Computed values

crystal & system & method & remark & result \\
\hline
gas-phase formation of In(CH₃)₂Cl and BCl₂CH₃ from In(CH₃)₃ and BCl₃ via ligand exchange & - & PW6B95-D3(BJ)//ωB97X-D3(BJ) & not checked against measurements & H(TS) − H(separated reactants) at 298 K on the singlet (S = 0) surface 16.5 kJ/mol \\
the gas-phase reaction Te(NHMe)2 → TeH(NHMe) + HN=CH2 & - & r2SCAN-D4//PBE0-D3(BJ) & not checked against measurements & one-step enthalpy of the transition state relative to the reactants at 298 K 166.8 kJ/mol \\
gas-phase reaction Ti(NMe2)4 + H2S → Ti(NMe2)3(SH) + HNMe2 & - & ωB97M-V//PBE0-D3(BJ) & not checked against measurements; the barrier from the reactants' complex may be much higher & Δ‡H (one step, 298 K, from separated reactants) 5.1 kJ/mol; ΔG‡ (298 K, 1 bar), one step, relative to separated reactants 50 kJ/mol; ΔG‡ (500 K, 1 bar), one step, relative to separated reactants 81 kJ/mol; ΔG‡ (700 K, 1 bar), one step, relative to separated reactants 111 kJ/mol \\
gas-phase reaction SiMe3(NC4H8) + H2O → SiMe3(OH) + pyrrolidine & NC4H8: pyrrolidino & CCSD(T)//PBE0-D3(BJ) & not checked against measurements; the barrier from the reactants' complex may be much higher & Δ‡H (one step, 298 K, from separated reactants) 81.4 kJ/mol \\
the gas-phase reaction Si(OMe)4 + HF → SiF(OMe)3 + MeOH & - & ωB97M(2)//PBE0-D3(BJ) & not checked against measurements; the barrier from the reactants' complex may be much higher & Δ‡H (one step, 298 K, from separated reactants) 55.7 kJ/mol \\
homogeneous gas reaction MoCl₄ + SiH₃ → MoCl₃ + SiH₃Cl (abstraction route) & - & r2SCAN-D4//ωB97X-D3(BJ) & the same calculation in ωB97M-V missed its lab check on activation energies & H(TS) − H(separated reactants) at 298 K on the quartet path -31.2 kJ/mol \\
the gas-phase abstraction Zn(CH3)2 + H → Zn(CH2)(CH3) + H2 & - & ωB97M-V//ωB97X-D3(BJ) & this method missed its lab check on activation energies & activation enthalpy at 298 K relative to the separated reactants on the doublet surface 33.6 kJ/mol \\
gas-phase reaction InH2(iBu) → InH + isobutane & - & ωB97M(2)//PBE0-D3(BJ) & not checked against measurements & one-step enthalpy of the transition state relative to the reactants at 298 K 219.0 kJ/mol \\